Calculated properties

δ′-NNb (ε_[1-100] = -1.5%, uniaxial) was studied in HSE, where its calculated band gap equals 0.00 eV. Experiment gives unstrained NNb (δ, cubic, Fm-3m) a band gap of 0 eV (a metal, no gap). Cr3Fe3Ir2N2 (Fmmm) was studied in rev-vdW-DF2 (remark: doubtful), where its calculated band gap equals 0.00 eV. Within M05, Mg2PbS3 (P-3m1, no. 164) is found to have a calculated band gap of 2.50 eV. Within DFT-LDA, CoSn2 (Fm-3m, no. 225) is found to have a calculated band gap of 0.00 eV. Within r2SCAN+rVV10, CN3Nb2W2 (Amm2, no. 38) (constrained to the Ta2Nb2CN3 lattice) is found to have a calculated band gap of 0.00 eV. AgInLa6Zn4 (I4/mmm, no. 139) was studied in GGA-PBEsol, where its calculated band gap equals 0.00 eV. Within HSEsol, Mg3O4Zn (C2/m, no. 12) (under biaxial strain of -0.75% in the (100) plane) is found to have a calculated band gap of 5.13 eV. F6MgPd (R-3, no. 148) was studied in HSE, where its calculated band gap equals 4.08 eV. N3WY (R3c, no. 161) (ε_[11-20] = -3%, uniaxial) was studied in DD-PBE0+SOC, where its calculated band gap equals 1.85 eV. AgCl6CsFrIn (F-43m, no. 216) was studied in HISS, where its calculated band gap equals 3.10 eV. Within RS-DDH, K2Li2SSe (P4mm, no. 99) is found to have a calculated band gap of 4.65 eV. NaAgCdGeSe4 (I-4) (+1% uniaxial strain along [100]) was studied in r²SCAN, where its calculated band gap equals 1.28 eV.